AlMoTi₃W in I4/mmm | optB88-vdW | density of states within about 0.4 eV of the Fermi energy: 1.020 states/eV per atom